Simulation summary

Calculations on Rh4 Si4 Sr3 (I4̄3m, #217) with DFT (r2SCAN) yield an average net Bader charge per Sr atom of 1.36 e, an average net Bader charge per Rh atom of -1.12 e and an average net Bader charge per Si atom of 0.10 e.